DFT results

Crystal & Case & Theory & Remark & Solution energy (taking up rock-salt BaO and giving off monoclinic ZrO2) [eV per Ba] \\
\hline
freestanding (001)-oriented ZrO$_{2}$ thin film 6 cation layers thick, cut from the ferroelectric orthorhombic Pca2_1 phase & polar c axis, 1×2 cell, 2 OH⁻ on the P+ face and 2 H⁺ on the P− face, 1 Ba_Zr + 1 V_O per 53 Å² cell, Ba in the outermost cation layer of the P+ face & PBEsol on r²SCAN+rVV10 geometries & not checked against measurements; includes a lasting rearrangement of the host & -1.755 \\